First-principles data

Compound & Symmetry & Case & Functional & Work function [eV] \\
\hline
Heusler GaNi$_2$Zr & Fm$\bar{3}$m, #225 & (110) surface, 8.5 Å film & HSE06 & 3.8 \\